Computed values

monoclinic SnGe3Se2S2 in Pm, superlattice with 1/1 periodicity by mBJ => calculated band gap 0.00 eV